DFT results

Na2AgPS4 (100) surface in P2_1 by learned potential, on a structure that it relaxed and DFT didn't -> adsorption energy of H2O by a learned potential, on a structure that it relaxed and DFT didn't -0.77 eV